Computed values

At the HSE03 level, a (11-20) slab of CdInPS (R3m, no. 160) (slab thickness = 6.2 Å) shows an ionization potential of 5.9 eV.